hydroxyl-covered (0001) face of hexagonal La2O3 with an areal density of 10.0 OH nm⁻², reaction O-H* + Hf(NMe2)4 → O-Hf(NMe2)3* + HNMe2 (first ligand exchange), 1.20 nm² supercell by r²SCAN+rVV10 -> Hf-O bond length of the newly formed bond in the product 2.12 Å
low-density amorphous SiO2, one Ne atom, most stable site in a single supercell, center 2.91 Å from the nearest unperturbed host atom, shortest guest–host distance d(Ne–O) = 2.93 Å by r²SCAN on r²SCAN+rVV10 geometries (remark: not checked against measurements; the glass is a bond-switching model) -> solution energy E_sol (gas-phase reference, negative = bound) -0.05 eV
V_O + 2 H near the a-HfO2/a-InGaZn4O7 interface, 0.6 angstroms inside the InGaZn4O7 (amorphous) from interface 1 by HISS (remark: one site in one model; a nearby site is lower; a lower state of another sort isn't counted; includes a wider rearrangement of the stack; a lower structure may be missing; the passivant doesn't stay bonded at the defect; not checked against measurements) -> passivation energy with respect to molecular H2 for EF at midgap of amorphous InGaZn4O7 (exothermic < 0) -2.74 eV
hydroxylated α-Al2O3(0001) surface with 15.3 bridging OH groups per nm², band of the bend of OH bonded to two Al (the highest in wavenumber of 4 such; one mode per cell) at the reacting site after the step O-H* + O-HfCl3* → (O)2HfCl2* + HCl (earlier: HfCl4 binds at O-H and loses Cl as HCl), 1.4 nm² surface cell by PBEsol (remark: such values missed their lab check in r2SCAN+rVV10; the product may have lower forms) -> harmonic normal-mode frequency 1042 cm⁻¹
β-Si3N4(0001) with 6.0 NH2 and 6.0 NH per nm², band of the Si-N stretch of NH2 bonded to Si (mixed with the motion of the slab's own bonds; one mode per cell) at the reacting site after the step N-H* + Hf(NEtMe)4 → N-Hf(NEtMe)3* + HNEtMe, 1.5 nm² cell by PBEsol (remark: the product may have lower forms) -> average bond length for the stretching mode 1.716 Å
elementary step *OH → *H + *O on Rh(111) by rev-vdW-DF2 (remark: this method missed its lab check) -> activation energy from the adsorbed reactant 1.00 eV
surface-bound MoCl5 on (10-11)-oriented hexagonal MoSi2 with silicon termination by detailed balance with unit sticking on optB88-vdW//rev-vdW-DF2 (remark: the same calculation in rev-vdW-DF2 missed its lab check on binding energies; the surface itself rearranges) -> log10(k_des/s⁻¹) at 200 °C -12.1, log10(k_des/s⁻¹) at 300 °C -6.7, log10(k_des/s⁻¹) at 400 °C -3.0
fluorine-terminated m-HfO2(-111) with a F surface density of 18.3 nm⁻², ligand transfer F* + BCl3 → Cl* + BFCl2, which hands Cl to a top Hf atom (originally bonded to 5 F and 3 O), 1.31 nm² supercell by r²SCAN+rVV10 (remark: the starting site has a lower form; the surface is metastable, as it has a lower form) -> Cl-Hf separation at the saddle point (bond formed in the reaction) 2.45 Å, B-F separation at the saddle point (bond formed in the reaction) 1.43 Å, r(B-Cl) at the TS, bond broken 2.36 Å, r‡(F-Hf), shorter of two cleaved bonds 2.19 Å, F–Hf distance at the saddle point, longer of two bonds broken by the reaction 3.53 Å, lower bound for the TS imaginary mode (magnitude) 123 cm⁻¹
InGaZnO4 (amorphous, low density, 5.24 g/cm³), O atom (bonded to 1 In and 2 Ga; 3.70 Å from the defect) at an O vacancy (charge +2; the missing O was bonded to 2 In and 1 Zn; nearest metals In at 2.0 Å, In at 2.1 Å, Zn at 2.3 Å, Ga at 3.1 Å and Zn at 3.2 Å) by r2SCAN (remark: not checked against measurements; a learned potential made the glass; includes a lasting rearrangement of the glass; without the cell's charged background, about 0.2 eV higher per unit of positive charge; with the core hole its sign may differ) -> initial-state O 1s core-level shift (CLS) from the mean O binding energy in the defect-free film 0.21 eV, initial-state ΔBE(O 1s) vs. the same atom without the defect 0.14 eV
step in which adsorbed CH3N(C)CH2 and adsorbed O react to give adsorbed CH3N(C)CH and adsorbed OH on Ru(0001) by rev-vdW-DF2 -> transition-state C–H bond length for the bond being broken 1.43 Å, H-O bond length in the transition state (forming bond) 1.23 Å, absolute value of the transition-state imaginary frequency, frozen slab 1538 cm⁻¹, q_ads(TS), net Bader charge -1.20 e, ZPE correction to Ea,fwd -0.16 eV
SrCdGe (Pnma), r2SCAN structure, axes b < a < c by r²SCAN with spin–orbit coupling (remark: its Fermi surface is small, so slight doping could change this greatly) -> vF (Fermi-surface average) 3.65 ×10⁵ m/s
single gas-phase pair of neutral Be and Cs atoms, lowest electronic state found, relative to the separated-atom limit by scalar-relativistic CCSD(T) (remark: not checked against measurements) -> interatomic potential at 0.4 Å 908.3 eV, interatomic potential at 0.45 Å 682.3 eV, interatomic potential at 0.5 Å 521.0 eV, interatomic potential at 0.6 Å 312.4 eV, interatomic potential at 0.7 Å 195.0 eV, interatomic potential at 0.8 Å 128.1 eV
the gas-phase dissociative ionization e⁻ + MgH(NEtMe) → Mg(NEtMe)⁺ (rearranged) + H + 2 e⁻ by PBE0-D3(BJ)//ωB97X-D3(BJ) (remark: not checked against measurements) -> thermochemical threshold at 0 K 9.50 eV
silicon (Fd-3m), interstitial platinum at an extrinsic stacking fault (ESF) on the (111) plane, charge state 0 by r²SCAN (VASP) (remark: not checked against measurements) -> E_seg at the lowest-energy site in or beside the fault (negative means bound) -0.213 eV
an isolated pair of neutral Cr and Ru atoms, lowest electronic state found, spin-unrestricted by scalar-relativistic r²SCAN -> expectation value of S² at a separation of 2 Å 3.78
an O vacancy with added F near the interface of amorphous HfO2 on amorphous InGaZnO4, 0.8 Å into the amorphous InGaZnO4 from interface 1 by r2SCAN (remark: one site in one model; shallow levels aren't counted; includes a wider rearrangement of the stack) -> only stable charge state within the gap of amorphous InGaZnO4 1 e
bare W(100), one impact of a neutral 25 eV He atom, incident along the normal, on a line that passes 1.65 Å from W at the top and 1.80 Å from W at the top, slab at 0 K by r²SCAN molecular dynamics (remark: one trajectory, not a mean) -> E_kin of the remaining atoms at the final time step (104 fs) 1.32 eV, final ΔE_pot (t = 104 fs) 1.48 eV, E_diss (damping into the surrounding solid, end of the 104 fs run) 0.09 eV
amorphous In-Ga-Zn-O (In:Ga:Zn = 2:1:1), O atom (bonded to 2 In and 1 Ga; to 2 In, 1 Ga and 1 Zn without the defect; 3.91 Å from the defect) at interstitial H (charge +1; as a hydroxyl; nearest metals Zn at 2.4 Å, In at 2.6 Å, Zn at 2.6 Å, Ga at 2.7 Å and In at 2.8 Å) by HSE06 on r²SCAN geometries (remark: such values missed their lab check; a learned potential made the glass; includes a lasting rearrangement of the glass) -> ¹⁷O QCC (C_Q) 4.26 MHz
N2H4/NiAl(110), clean surface, not dissociated, surface concentration 1.08E14 cm-2 by RPBE (remark: the same calculation in r2SCAN+rVV10 missed its lab check) -> ΔE_ads (negative means binding) -0.58 eV
amorphous In-Ga-Zn-O (In:Ga:Zn = 2:3:1), Zn atom (neighbours O at 1.90, 1.99, 2.00 and 2.11 Å; nearest metal Ga at 2.82 Å; 5.11 Å from the defect) at an O vacancy (charge +1; the missing O was bonded to 1 In, 1 Ga and 1 Zn; nearest metals In at 1.9 Å, Zn at 2.3 Å, Ga at 2.6 Å, In at 3.0 Å and In at 3.2 Å) by r2SCAN (remark: not checked against measurements; a learned potential made the glass; the isotropic part lacks core polarization; this form is never the stable one in HSE06) -> isotropic ⁶⁷Zn hyperfine coupling constant 11.7 MHz, smallest-magnitude ⁶⁷Zn A-tensor principal component 11.2 MHz, intermediate-magnitude principal value of the ⁶⁷Zn hyperfine tensor 11.4 MHz, largest-magnitude ⁶⁷Zn A-tensor principal component 12.5 MHz
hydrogen-covered Si0.5Ge0.5 (001) surface with 2×1 periodicity, apart from the reaction site, with in-plane lattice constrained to silicon (ε = −2.0%), reaction Cl* + H* → HCl(g) (recombinative desorption) at the two atoms of one dimer (Si-Cl and Ge-H), 2.36 nm² supercell by r²SCAN+rVV10 (remark: this method missed its lab check on barriers; no saddle was found; one random arrangement of the alloy) -> activation barrier 2.63 eV
formation of [Zn(C2H3N3)(H2O)5]²⁺ from [Zn(H2O)6]²⁺ and C2H3N3 in aqueous solution with release of H2O, ligand, in any protonation state: 1,2,3-triazole by LC-ωPBE-D3(BJ)/SMD//B3LYP-D4 with no outer waters (remark: the same calculation in ωB97M-V/SMD missed its lab check; the method's mean absolute error on like measurements is 8.8 log units) -> log10 of the stability constant at 25 °C 1.1
Mo(110) (clean surface), Mo(CO)6 adsorbed on a full inhibitor layer of trimethoxy(phenyl)silane (bound by SiPh(OMe)3 → SiC9H13O3* + ½ H2; 1.3 per nm²), less one molecule per cell,, surface cell area 1.54 nm² by r²SCAN+rVV10 (remark: the adsorbed molecule has taken so much charge that it has all but reacted) -> minimum interatomic distance between C of the adsorbed molecule and Mo of the substrate surface 2.11 Å, height of the precursor Mo atom above the topmost heavy atom of the undisturbed layer -2.8 Å, sum of the Bader net atomic charges over the adsorbed molecule -3.47 e
CuAu-ordered GaAlAs2, N in an interstitial position (N_i), chemically ordered alloy by r2SCAN -> nearest-neighbour N–As distance, charge state +1 1.80 Å, nearest-neighbour N–Al distance, charge state 0 1.83 Å, nearest-neighbour N–Al distance, charge state -1 1.79 Å